- V_O complex with 2 N replacing 2 neighboring O, near the a-SiO₂/a-InGaZnO₄ interface, depth in a-InGaZnO₄ = 0.7 Å, relative to interface 2: TASK (remark: one site in one model; its depth differs with its charge; the same calculation in HSE06 missed its lab check) (+2/+1) charge transition level above the a-InGaZnO₄ VBM 0.23 eV, (+1/0) charge transition level above the a-InGaZnO₄ VBM 1.95 eV, (0/-2) charge transition level above the a-InGaZnO₄ VBM 2.39 eV